Calculated properties

Q: What does r2SCAN+U give for CuBe3CoO5 [R3m]?
A: The bulk elastic modulus is 214 GPa.

Task: estimate the r2SCAN result for K4LiMgTaNiAs4 [I222].
Answer: bulk elastic modulus 31 GPa

Q: What does r2SCAN give for TiNi8Ga3 [P2/m, No. 10]?
A: The bulk elastic modulus is 196 GPa.

Task: estimate the r2SCAN result for ScW2B4 [Immm, No. 71].
Answer: bulk elastic modulus 293 GPa

Task: estimate the r2SCAN result for ScCoB2 [Cmcm].
Answer: bulk elastic modulus 214 GPa

Task: estimate the r2SCAN+rVV10 result for Ba3Sb [C2/m, No. 12].
Answer: bulk elastic modulus 15 GPa

Task: estimate the r2SCAN result for Sc2(CN2)3 [R-3c, No. 167].
Answer: bulk elastic modulus 88 GPa

Task: estimate the r2SCAN result for Hf2Zr3Pt3 [P63/mcm, No. 193].
Answer: bulk elastic modulus 159 GPa

Q: What does r2SCAN+U give for ErCuO2 [R-3m, No. 166]?
A: The bulk elastic modulus is 134 GPa.

Task: estimate the r2SCAN result for La2AgAuO6 [C2/m, No. 12].
Answer: bulk elastic modulus 115 GPa

Q: What does r2SCAN give for HfZrOs2 [Fm-3m, No. 225]?
A: The bulk elastic modulus is 228 GPa.

Task: estimate the r2SCAN result for BaTiSb [P4/nmm, No. 129].
Answer: bulk elastic modulus 24 GPa

Task: estimate the r2SCAN+U result for Bi3Ni2MnO3(PO4)3 [P-1].
Answer: bulk elastic modulus 81 GPa

Q: What does r2SCAN+rVV10 give for Te7S2 [C2, No. 5]?
A: The bulk elastic modulus is 19 GPa.

Task: estimate the r2SCAN result for Fe2Co3NiGaSi [R3m, No. 160].
Answer: bulk elastic modulus 193 GPa

Q: What does r2SCAN give for Li4Al3NbO8 [P3m1]?
A: The bulk elastic modulus is 148 GPa.

Task: estimate the r2SCAN result for CuBe [P213, No. 198].
Answer: bulk elastic modulus 148 GPa

Task: estimate the r2SCAN+rVV10 result for Sr2BiI [Fd-3m, No. 227].
Answer: bulk elastic modulus 25 GPa

Task: estimate the PBEsol result for TiV3O [P4/mmm, No. 123].
Answer: bulk elastic modulus 220 GPa

Task: estimate the r2SCAN+U result for Tl2Mo4O13 [P63, No. 173].
Answer: bulk elastic modulus 28 GPa

Task: estimate the r2SCAN result for PtI2 [R-3, No. 148].
Answer: bulk elastic modulus 9 GPa

Q: What does r2SCAN give for Th3PaC4 [Cmmm, No. 65]?
A: The bulk elastic modulus is 148 GPa.

Q: What does r2SCAN+rVV10 give for LiAgTe [F-43m, No. 216]?
A: The bulk elastic modulus is 43 GPa.

Q: What does r2SCAN+rVV10 give for ZnInNS [R3m, No. 160]?
A: The bulk elastic modulus is 109 GPa.